Computed values

HSE06 run on Zn2Ni3O8 (C2/m), (100) surface, ending in Zn over 4 O, from the bulk band edges finished: conduction band minimum below the vacuum level = 5.52 eV
r2SCAN+rVV10 run on PbSe(101̄0) surface (P6₃mc, No. 186), outermost layer Se, subsurface 2 Pb, from the bulk band edges finished: conduction band minimum below the vacuum level = 4.35 eV [experiment: PbSe (Fm-3m): electron affinity = 4.2 eV]
r2SCAN run on AlAsO₄(101̄0) surface (P3₁21, No. 152), outermost layer half a layer of AlAs, subsurface 2 O, from the bulk band edges finished: conduction band minimum below the vacuum level = 3.46 eV
r2SCAN run on YAlGeO₅(010) surface (Pbam, No. 55), outermost layer 2 O, subsurface Y, from the bulk band edges finished: conduction band minimum below the vacuum level = 3.47 eV
HSE06 run on AgMg₂InSe₄(001) surface (Cm, No. 8), outermost layer Se, subsurface In, from the bulk band edges finished: conduction band minimum below the vacuum level = 4.07 eV
HSE06 run on Gd₃CI₃(100) surface (P2₁/m, No. 11), outermost layer 2 I, subsurface Gd, from the bulk band edges finished: conduction band minimum below the vacuum level = 2.96 eV
HSE06 run on Gd11Y5O24 (C2), (001) surface, ending in GdO3 over 2 Gd, from the bulk band edges finished: conduction band minimum below the vacuum level = 0.25 eV
HSE06 run on PdH₂S₄O₁₄(100) surface (P2₁/c, No. 14), outermost layer H, subsurface O, from the bulk band edges finished: conduction band minimum below the vacuum level = 5.05 eV
r2SCAN run on GaVO₄(112) surface (I4̄, No. 82), outermost layer O, subsurface 2 O, from the bulk band edges finished: conduction band minimum below the vacuum level = 5.20 eV
HSE06 run on Ba₂GeS₄(010) surface (Pnma, No. 62), outermost layer S, subsurface Ba₂GeS₂, from the bulk band edges finished: conduction band minimum below the vacuum level = 2.92 eV
r2SCAN run on K₃LiP₂O₇(110) surface (C222₁, No. 20), outermost layer O, subsurface Li and O, from the bulk band edges finished: conduction band minimum below the vacuum level = 0.27 eV
r2SCAN run on Cu₃TeS₃Cl(112̄0) surface (R3m, No. 160), outermost layer Cu, subsurface 2 S, from the bulk band edges finished: conduction band minimum below the vacuum level = 4.59 eV